First-principles data

According to RPBE, C substituting for Si at the (113) twin boundary in C54 TiSi2 (one solute atom per 0.72 nm², with a the shortest axis and c the longest) (remark: not checked against measurements; the fracture surfaces are metastable) has a Rice-Wang change in cleavage work per impurity atom (negative when embrittling), impurity left in place on cleavage of -0.12 eV.

At the rev-vdW-DF2 level, Ru(10-15) with an adlayer of N atoms (simulation cell of 1.35 nm² in the surface plane) shows a work function at an adsorbate density of 0.7 nm⁻² of 4.96 eV, an adsorbate Bader charge, averaged over the adlayer, at 0.7 adsorbates/nm² of -0.88 e, a work function at an adsorbate density of 3.0 nm⁻² of 5.33 eV, an adsorbate Bader charge, averaged over the adlayer, at 3.0 adsorbates/nm² of -0.87 e, a work function at an adsorbate density of 5.9 nm⁻² of 5.65 eV and an adsorbate Bader charge, averaged over the adlayer, at 5.9 adsorbates/nm² of -0.85 e.

At the DFT-r2SCAN level, an O atom (bonded to 1 In and 2 Ga; 3.30 Å from the defect) at an O vacancy (charge +2; the missing O was bonded to 1 In, 1 Ga and 1 Zn; nearest metals In at 2.4 Å, Zn at 2.4 Å, Ga at 3.2 Å, Ga at 3.3 Å and In at 3.4 Å) in non-crystalline In–Ga–Zn oxide with [In]:[Ga]:[Zn] = 1:3:2 (remark: not checked against measurements; a learned potential made the glass; includes a lasting rearrangement of the glass; without the cell's charged background, about 0.2 eV higher per unit of positive charge; with the core hole its sign may differ) shows an initial-state chemical shift of the O 1s binding energy from its mean in the defect-free film of 0.31 eV and an initial-state ΔBE(O 1s) vs. the same atom without the defect of -0.12 eV.

At the RPBE + defect scattering theory level, off-center F on Al's site in Al3Nb (I4/mmm) (the 4d Al site, D022 structure) (remark: not checked against measurements; only the initial slope, as a whole at.% may add far less) shows a Tr(Δρ_0)/(3c) (c → 0) of 231 μΩ cm per at.%.

At the r2SCAN+rVV10 level, dicarbonyl(cyclopentadienyl)(ethyl)ruthenium adsorbed on clean Mo(110) (lateral cell area: 1.12 nm²) shows a Δμ per cell on adsorption (positive for positive end outward) of 0.57 e Å, a Δφ on adsorption of -0.97 eV, a zero-point energy correction to the adsorption energy of -0.10 eV and a harmonic adsorption entropy at 250 °C and 1 bar of -243 J/(mol K).

According to r2SCAN+rVV10, an unsupported (111) thin film of fluorite-structured CeO2 (Fm-3m) with 3 cation layers (adsorbate-free) (remark: not checked against measurements; the k-mesh can miss a band edge) has an E_ea relative to the bulk conduction-band edge (mean of both sides) of 4.48 eV.

According to DFT-HSE06, N on the O site in Cu2O (Pn-3m) (energetically preferred configuration in each charge state) (remark: the supercell may bias an open shell's anisotropy; not checked against measurements) has a variation in defect formation energy with Fermi level at the top of the valence band, charge state +1, isotropic volume change of -1.5% of -16 meV, a variation in defect formation energy with Fermi level at the top of the valence band, charge state +1, isotropic volume change of +1.5% of 17 meV, a formation energy shift for q = +1 at E_F = E_V under -2% in-plane biaxial strain on (001), energetically preferred orientation of -30 meV, a change in defect formation energy at -1% strain under uniaxial stress along [110] for charge state +1, most favorable orientation, Fermi level at the VBM of 8 meV and a change in defect formation energy at +1% strain under uniaxial stress along [110] for charge state +1, most favorable orientation, Fermi level at the VBM of 7 meV.

According to r2SCAN+rVV10, the reaction Hf-O + H2O → Hf-OH + H-O of one molecule with one Hf-O bond in Hf2Si2O5N2 glass (at one 2.36 Å bond picked as typical, with the attacked Hf bonded to 6 O and 1 N, and the leaving O to 3 Hf at angles of 91° and 124° to the bond, with the molecule beside it, before it reacts) (remark: a learned potential made the glass) has an atoms-in-molecules (AIM) charge on the Hf undergoing attack of 2.61 e, a Bader charge on the leaving O atom of -1.29 e, an atoms-in-molecules (AIM) net charge of the molecule's oxygen of -1.29 e and an atoms-in-molecules (AIM) net charge of the transferred hydrogen of 0.62 e.

At the rev-vdW-DF2 level, the reaction SiH3OC(CH3)(CHC(CH3)(O))* → SiH2OC(CH3)(CHC(CH3)(O))* + H* on Rh(211) (remark: it probably has a faster way to split; the saddle is mainly another motion than the bond's breaking) shows a d_TS(Si-H), breaking bond of 1.52 Å, a rigid-slab imaginary frequency at the first-order saddle point, given as a positive number of 71 cm-1, a net adsorbate charge at the transition state from Bader analysis of -0.29 e and a change in forward activation energy on including zero-point energy of -0.04 eV.

According to HSE06 on r2SCAN geometries, a Ga atom (bonded to 4 O at 1.81 to 1.91 Å) in amorphous InGaO_x (In/Ga = 3/1) (melt-quench model no. 1, without defects) (remark: such values missed their lab check; a learned potential made the glass) has a ⁷¹Ga NMR quadrupolar coupling parameter C_Q of -14.9 MHz.

According to HSE06 ΔSCF on r2SCAN+rVV10 geometries, a surface O atom (bonded to 4 Mg, and to Zr of the adsorbate; 0.5 Å above the adsorbate-free surface's top heavy atom) beside intact adsorbed ZrCl4 on bare MgO(100) (coverage 0.71 per nm²) (remark: its lab check passed, but had no case like this; a bond of the surface opens) has an O 1s binding energy (referenced to the vacuum level of the adsorbate-free surface, calibrated to one measured line) of 535.60 eV and an O 1s BE shift from the substrate signal of 1.91 eV.

According to PBE0-D3(BJ)//ωB97X-D3(BJ), the gas-phase dissociative ionization e⁻ + AlMe(OtBu) → Al(OtBu) + CH3⁺ + 2 e⁻ (remark: not checked against measurements) has a 0 K thermochemical limit for the reaction of 11.45 eV.